{"compound": "CuF₆Tl", "space_group": "R3̄", "method": "r2SCAN", "ΔEf [eV per atom]": -1.8}
{"compound": "AlGeSbO6", "space_group": "P312", "method": "r2SCAN", "ΔEf [eV per atom]": -2.1}
{"compound": "BeFe", "space_group": "P6₃/mmc", "method": "r2SCAN", "magnetic moment [μ_B/atom]": 0.0}
{"compound": "Fe₃GeO₆", "space_group": "Cc", "method": "r2SCAN+U", "density [g cm⁻³]": 5.14, "signed distance to the hull of all other phases (positive above) [meV atom⁻¹]": 48}
{"compound": "BC₂Na", "space_group": "C2", "method": "r2SCAN", "density [g cm⁻³]": 2.42, "signed distance to the hull of all other phases (positive above) [meV atom⁻¹]": -37, "cohesive energy of the solid [eV per atom]": 5.75, "electronic density of states at the Fermi level N(EF) [per eV per atom]": 0.00}
{"compound": "RbNaBe2F6", "space_group": "P21", "method": "r2SCAN", "shear modulus G [GPa]": 12.8, "Young's modulus [GPa]": 32}
{"compound": "Ni2Ta7C4S6", "space_group": "R-3m", "method": "r2SCAN+rVV10", "ΔEf [eV per atom]": -0.9}
{"compound": "PClF2", "space_group": "Pnma", "method": "r2SCAN+D4", "lattice energy [kJ/mol]": 31.7}